First-principles data

compound; symmetry; system; method; remark; result; measured
trigonal InGaN2; No. 156; neutral indium-site vacancy (V_In), 36-atom supercell, referenced to the pure elements; DFT (PBE); doubtful: it includes the strain energy of another functional's geometry; formation enthalpy 5.70 eV; -
trigonal In8Te2Se3S3; No. 156; lead-on-indium substitution (Pb_In) (site 6 of 8), 4.17% Pb substitution; PBE+D3(BJ); -; "a-axis length 4.069 Å; lattice parameter c 32.96 Å; ⟨d⟩ from the doped site to its 4 NNs 2.871 Å; per-atom volume change ΔV/V0 0.822 %"; -
rutile WO2; P42/mnm; (100) surface, 5.0 Å film; DFT (PBEsol); -; specific surface energy 2.13 J m-2; -
orthorhombic LiAg3O2; No. 72; neutral silver-site vacancy (V_Ag) (4-fold site), 24-atom supercell, referenced to the pure elements; PET-MAD-S 1.6 (machine-learned potential); -; formation enthalpy 1.03 eV; -
tetragonal YB2C2; No. 127; lanthanum-on-yttrium substitution (La_Y), site fraction 1/8; rev-vdW-DF2; -; electronic density of states near the Fermi level (within about 0.4 eV) 0.176 states/eV per atom; -
monoclinic TaNbAs2P2; No. 8; -; DFT (PBEsol); -; V/N 16.6 Å³/atom; -
rhombohedral NiAl; No. 166; mercury-on-aluminum substitution (Hg_Al), site fraction 1/16; PET-OMAD-S (machine-learned potential); -; ΔE_sub 1.38 eV; -
K2PtC2; P-3m1; (11-20) surface, 7.6 Å film; DFT-LDA; doubtful: it includes the strain energy of another functional's geometry; specific surface energy 0.53 J m-2; -
orthorhombic AlB2N3(100) surface; No. 44; t_film = 8.2 Å; HSEsol; -; conduction band minimum below the vacuum level 2.89 eV; -
rhombohedral NaNdS2; No. 166; -; hybrid DFT (HSE06); -; highest spin moment of any atom 2.982 μB; -
AlN; -; -; PBEsol+D3(BJ); -; calculated band gap Eg 4.13 eV; band gap = 6.0 eV (hexagonal)
rhombohedral InAlO3; No. 161; gallium-on-aluminum substitution (Ga_Al), site fraction 1/8; HSE06@PBE; -; "calculated max. energy gap near EF 4.179 eV; calculated E_gap (HOMO-LUMO) 4.179 eV"; -
V; Im-3m; -; DFT (PBEsol); -; "a-axis length 2.957 Å; volumetric mass density 6.542 g/cc; mean distance to the closest neighbouring atom 2.561 Å; minimum distance between any two atoms 2.561 Å"; a = 3.028 Å (contains 0.038 wt% O and 0.021 wt% N, X-ray diffraction), density = 6110 kg/m³ (cubic, 298 K)
laitakarite (Bi4Se3); No. 166; at a (0001) biaxial strain of +0.8%; hybrid DFT (HSE06); -; calculated E_gap (HOMO-LUMO) 0.101 eV; -
rhombohedral In3Ga2As3Sb2(11-20) surface; No. 160; t_film = 6.5 Å; DFT (PBEsol); -; specific surface energy 0.52 J m-2; -
trigonal TiO2; No. 152; phosphorus-on-oxygen substitution (P_O), site fraction 1/18; PBE0; -; "calculated E_gap (HOMO-LUMO) 2.616 eV; M_tot per cell 1 μB; highest spin moment of any atom 0.411 μB"; -